First-principles data

We ran r2SCAN meta-GGA on Nb5Se4 (0 0 1) [I4/m, #87] (6.8 Å film) and found that its WF is 4.0 eV.
We ran r2SCAN meta-GGA on a Hf substitutional on Bi in BiRhF6 [R-3, #148] (1 in 4) and found that its total magnetization of the cell is 1 μ_B and its maximum site-projected spin moment is 0.264 μ_B.
We ran r2SCAN meta-GGA on Zr2AuC (1 0 0) [Cmcm, #63] (6.5 Å film) and found that its WF is 3.4 eV.
We ran rev-vdW-DF2 on an ultrathin sheet of ordered GeS0.5Se0.5 [Pmc21, #26] (3 layers) and found that its hole effective mass mh* harmonically averaged over directions is 0.426 m0.